Computed values

ordered Ga₀.₈₇₅Al₀.₁₂₅Sb [F4̄3m], Ga-site vanadium, site 24g at 0.0 0.25 0.25 | HSE06 hybrid DFT | ZPL energy for hole capture by the -1 charge state: 0.66 eV | structural relaxation energy after a defect of charge -1 captures a hole: 0.12 eV | average phonon energy ⟨ħω⟩ for hole trapping at a defect of charge -1: 17 meV | HR factor S, lower limit (h⁺ capture, charge state -1): 7.1 | ΔEb (classical, nonradiative hole capture, q = -1): 0.60 eV | emission peak energy for radiative hole capture in charge state -1: 0.54 eV
3R-MoSeS [R3m], missing Mo atom (VMo) | r²SCAN+rVV10 with HSE06 band edges (remark: further charges may be stable) | ZPL energy for hole capture by the -2 charge state: 0.76 eV | structural relaxation energy after a defect of charge -2 captures a hole: 0.06 eV | emission peak energy for radiative hole capture in charge state -2: 0.70 eV | emission bandwidth at room temperature for hole capture by a center of charge -2: 0.13 eV
MgZn₂Se₃ [Cc], missing Se atom (VSe), site 4a at 0.39 0.08 0.13 | r²SCAN with HSE06 band edges (remark: further charges may be stable) | zero-phonon line for electron capture in charge state +1: 1.57 eV | relaxation energy for electron capture in charge state +1: 1.34 eV | average phonon energy for electron capture in charge state +1: 11 meV | HR factor S, lower limit (e⁻ capture, charge state +1): 120.9 | classical CC-diagram barrier to nonradiative electron trapping by a defect of charge +1: 0.01 eV
perovskite KMgF₃, interstitial Mg (Mgᵢ) | r²SCAN with HSE06 band edges (remark: further charges may be stable) | ZPL energy for hole capture by the +1 charge state: 7.32 eV | structural relaxation energy after a defect of charge +1 captures a hole: 1.77 eV | average phonon energy ⟨ħω⟩ for hole trapping at a defect of charge +1: 42 meV | HR factor S, lower limit (h⁺ capture, charge state +1): 41.9 | ΔEb (classical, nonradiative hole capture, q = +1): 4.36 eV | emission peak energy for radiative hole capture in charge state +1: 5.55 eV
Ba₂SiSe₄ [P2₁/m], interstitial Se (Seᵢ) | r²SCAN+rVV10 with HSE06 band edges | ZPL energy for hole capture by the -2 charge state: 2.22 eV | structural relaxation energy after a defect of charge -2 captures a hole: 0.73 eV | average phonon energy ⟨ħω⟩ for hole trapping at a defect of charge -2: 15 meV | HR factor S, lower limit (h⁺ capture, charge state -2): 49.6 | ΔEb (classical, nonradiative hole capture, q = -2): 0.76 eV | emission peak energy for radiative hole capture in charge state -2: 1.49 eV
BaMgTe₂O₇ [Ama2], O-site C (CO), site 4b at 0.25 0.49 0.96 | r²SCAN with HSE06 band edges (remark: further charges may be stable) | ZPL energy for hole capture by the +3 charge state: 1.91 eV | structural relaxation energy after a defect of charge +3 captures a hole: 1.53 eV | average phonon energy ⟨ħω⟩ for hole trapping at a defect of charge +3: 47 meV | HR factor S, lower limit (h⁺ capture, charge state +3): 32.5 | ΔEb (classical, nonradiative hole capture, q = +3): 0.02 eV
β-Mg₂V₂O₇, H at an interstitial site (Hᵢ) | r²SCAN with HSE06 band edges (remark: further charges may be stable) | ZPL energy for hole capture by the 0 charge state: 2.88 eV | structural relaxation energy after a defect of charge 0 captures a hole: 1.09 eV | average phonon energy ⟨ħω⟩ for hole trapping at a defect of charge 0: 83 meV | HR factor S, lower limit (h⁺ capture, charge state 0): 13.2 | ΔEb (classical, nonradiative hole capture, q = 0): 0.73 eV | emission peak energy for radiative hole capture in charge state 0: 1.79 eV
AgCd₂AlS₄ [I4̄2m], Al-site Fe (FeAl) | r²SCAN with HSE06 band edges | ZPL energy for hole capture by the -1 charge state: 1.97 eV | structural relaxation energy after a defect of charge -1 captures a hole: 0.23 eV | average phonon energy ⟨ħω⟩ for hole trapping at a defect of charge -1: 38 meV | HR factor S, lower limit (h⁺ capture, charge state -1): 6.1 | ΔEb (classical, nonradiative hole capture, q = -1): 3.25 eV | emission peak energy for radiative hole capture in charge state -1: 1.74 eV
olivine-type Ca₂SiSe₄, missing Se atom (VSe), site 8d at 0.17 0.54 0.26 | r²SCAN+rVV10 with HSE06 band edges (remark: further charges may be stable) | zero-phonon line for electron capture in charge state +1: 2.16 eV | relaxation energy for electron capture in charge state +1: 0.95 eV | average phonon energy for electron capture in charge state +1: 31 meV | HR factor S, lower limit (e⁻ capture, charge state +1): 31.1 | classical CC-diagram barrier to nonradiative electron trapping by a defect of charge +1: 0.38 eV | luminescence peak if a centre of charge +1 captures an electron radiatively: 1.20 eV
monoclinic Ba₂TiO₄, Ba-site La (LaBa), site 4e at 0.03 -0.0 0.3 | HSE06 hybrid DFT | ZPL energy for hole capture by the 0 charge state: 5.09 eV | structural relaxation energy after a defect of charge 0 captures a hole: 1.50 eV | average phonon energy ⟨ħω⟩ for hole trapping at a defect of charge 0: 63 meV | HR factor S, lower limit (h⁺ capture, charge state 0): 24.0 | ΔEb (classical, nonradiative hole capture, q = 0): 2.14 eV | emission peak energy for radiative hole capture in charge state 0: 3.59 eV
Mg₂GaSbN₄ [Pmn2₁], missing N atom (VN), site 2a at 0 0.34 0.13 | r²SCAN with HSE06 band edges (remark: further charges may be stable) | zero-phonon line for electron capture in charge state +2: 2.48 eV | relaxation energy for electron capture in charge state +2: 0.64 eV | average phonon energy for electron capture in charge state +2: 49 meV | HR factor S, lower limit (e⁻ capture, charge state +2): 13.2 | classical CC-diagram barrier to nonradiative electron trapping by a defect of charge +2: 1.30 eV | luminescence peak if a centre of charge +2 captures an electron radiatively: 1.83 eV
baghdadite (Ca₃ZrSi₂O₉), Si-site P (PSi), site 4e at 0.4 0.14 0.81 | r²SCAN with HSE06 band edges (remark: further charges may be stable) | ZPL energy for hole capture by the 0 charge state: 4.90 eV | structural relaxation energy after a defect of charge 0 captures a hole: 1.19 eV | average phonon energy ⟨ħω⟩ for hole trapping at a defect of charge 0: 72 meV | HR factor S, lower limit (h⁺ capture, charge state 0): 16.5 | ΔEb (classical, nonradiative hole capture, q = 0): 2.90 eV | emission peak energy for radiative hole capture in charge state 0: 3.71 eV
CdAlAsSe [R3m], missing Cd atom (VCd) | r²SCAN+rVV10 with HSE06 band edges (remark: further charges may be stable) | zero-phonon line for electron capture in charge state -1: 0.78 eV | relaxation energy for electron capture in charge state -1: 0.52 eV | average phonon energy for electron capture in charge state -1: 27 meV | HR factor S, lower limit (e⁻ capture, charge state -1): 19.0 | classical CC-diagram barrier to nonradiative electron trapping by a defect of charge -1: 0.03 eV
Bi(HSeO₃)(SeO₃) [Cc], interstitial H (Hᵢ) | r²SCAN+rVV10 with HSE06 band edges | ZPL energy for hole capture by the -1 charge state: 2.62 eV | structural relaxation energy after a defect of charge -1 captures a hole: 0.99 eV | average phonon energy ⟨ħω⟩ for hole trapping at a defect of charge -1: 68 meV | ΔEb (classical, nonradiative hole capture, q = -1): 0.67 eV | emission peak energy for radiative hole capture in charge state -1: 1.63 eV | emission bandwidth at room temperature for hole capture by a center of charge -1: 0.66 eV
Ta9VO25 [I-4], Ta vacancy, site 8g at 0.12 0.68 1.0 | r²SCAN with HSE06 band edges (remark: further charges may be stable) | zero-phonon line for electron capture in charge state +2: 2.45 eV | relaxation energy for electron capture in charge state +2: 2.27 eV
α-Si₃N₄, Si-site Mn (MnSi), site 6c at 0.08 0.51 0 | HSE06 hybrid DFT (remark: further charges may be stable) | ZPL energy for hole capture by the -2 charge state: 3.29 eV | structural relaxation energy after a defect of charge -2 captures a hole: 0.86 eV | average phonon energy ⟨ħω⟩ for hole trapping at a defect of charge -2: 95 meV | HR factor S, lower limit (h⁺ capture, charge state -2): 9.1 | ΔEb (classical, nonradiative hole capture, q = -2): 1.73 eV | emission peak energy for radiative hole capture in charge state -2: 2.43 eV
Ca2ZnN2 [I4/mmm], interstitial Ca | r²SCAN with HSE06 band edges (remark: further charges may be stable) | zero-phonon line for electron capture in charge state +2: 0.97 eV | relaxation energy for electron capture in charge state +2: 0.37 eV | average phonon energy for electron capture in charge state +2: 39 meV | HR factor S, lower limit (e⁻ capture, charge state +2): 9.7 | classical CC-diagram barrier to nonradiative electron trapping by a defect of charge +2: 0.24 eV | luminescence peak if a centre of charge +2 captures an electron radiatively: 0.60 eV
BiMg2O2(PO4) [Pnma], Li on Mg's site, site 4c at 0.41 0.25 0.8 | r²SCAN with HSE06 band edges (remark: further charges may be stable) | zero-phonon line for electron capture in charge state 0: 3.73 eV | relaxation energy for electron capture in charge state 0: 1.06 eV | average phonon energy for electron capture in charge state 0: 54 meV | HR factor S, lower limit (e⁻ capture, charge state 0): 19.5 | classical CC-diagram barrier to nonradiative electron trapping by a defect of charge 0: 1.68 eV | luminescence peak if a centre of charge 0 captures an electron radiatively: 2.67 eV
InAlTe₃ [Cc], interstitial Te (Teᵢ) | r²SCAN+rVV10 with HSE06 band edges | ZPL energy for hole capture by the -2 charge state: 1.25 eV | structural relaxation energy after a defect of charge -2 captures a hole: 0.77 eV | emission peak energy for radiative hole capture in charge state -2: 0.49 eV | emission bandwidth at room temperature for hole capture by a center of charge -2: 0.47 eV
chalcopyrite MgGeAs₂, Ge-on-As antisite (GeAs) | DD-RSH-CAM | zero-phonon line for electron capture in charge state 0: 0.95 eV | relaxation energy for electron capture in charge state 0: 0.23 eV | average phonon energy for electron capture in charge state 0: 28 meV | HR factor S, lower limit (e⁻ capture, charge state 0): 8.3 | classical CC-diagram barrier to nonradiative electron trapping by a defect of charge 0: 0.55 eV | luminescence peak if a centre of charge 0 captures an electron radiatively: 0.71 eV
geikielite (MgTiO3) [R-3], Ni on Mg's site | r²SCAN with HSE06 band edges (remark: further charges may be stable) | zero-phonon line for electron capture in charge state +1: 3.66 eV | relaxation energy for electron capture in charge state +1: 0.93 eV | average phonon energy for electron capture in charge state +1: 73 meV | HR factor S, lower limit (e⁻ capture, charge state +1): 12.7 | classical CC-diagram barrier to nonradiative electron trapping by a defect of charge +1: 2.00 eV | luminescence peak if a centre of charge +1 captures an electron radiatively: 2.73 eV
Sb₂TeS₂ [R3m], missing Te atom (VTe) | r²SCAN+rVV10 with HSE06 band edges (remark: further charges may be stable) | ZPL energy for hole capture by the 0 charge state: 0.53 eV | structural relaxation energy after a defect of charge 0 captures a hole: 0.22 eV | average phonon energy ⟨ħω⟩ for hole trapping at a defect of charge 0: 16 meV | ΔEb (classical, nonradiative hole capture, q = 0): 0.11 eV | emission peak energy for radiative hole capture in charge state 0: 0.31 eV | emission bandwidth at room temperature for hole capture by a center of charge 0: 0.26 eV
Si₅O(PO₄)₆ [R3̄], Si-site Al (AlSi), site 6c at 0 0 0.43 | r²SCAN with HSE06 band edges (remark: further charges may be stable) | zero-phonon line for electron capture in charge state 0: 6.12 eV | relaxation energy for electron capture in charge state 0: 1.61 eV | average phonon energy for electron capture in charge state 0: 95 meV | HR factor S, lower limit (e⁻ capture, charge state 0): 16.9 | classical CC-diagram barrier to nonradiative electron trapping by a defect of charge 0: 3.16 eV | luminescence peak if a centre of charge 0 captures an electron radiatively: 4.51 eV
YCuOSe [P4/nmm], missing O atom (VO) | r²SCAN with HSE06 band edges (remark: further charges may be stable) | zero-phonon line for electron capture in charge state +2: 1.47 eV | relaxation energy for electron capture in charge state +2: 0.70 eV | average phonon energy for electron capture in charge state +2: 34 meV | HR factor S, lower limit (e⁻ capture, charge state +2): 20.8 | classical CC-diagram barrier to nonradiative electron trapping by a defect of charge +2: 0.21 eV | luminescence peak if a centre of charge +2 captures an electron radiatively: 0.77 eV